Calculated properties

diamond cubic Si (space group Fd-3m), Bi migration by the vacancy mechanism, path: the lowest for long-range travel, on Si's site, paired with a vacancy of Si, charge -1
functional: DFT (PBEsol)
remark: a change of spin could lower the barrier; the same calculation in r2SCAN missed its lab check
migration volume (positive if pressure raises the barrier): -10.4 Å³
slope of the migration barrier with tensile biaxial strain in the (001) plane (minimum over orientations): 27 meV/%
slope of the migration barrier with tensile biaxial strain in the (001) plane (maximum over orientations): 157 meV/%
slope of the migration barrier with tensile strain under uniaxial stress along [110] (minimum over orientations): -27 meV/%
slope of the migration barrier with tensile strain under uniaxial stress along [110] (maximum over orientations): 86 meV/%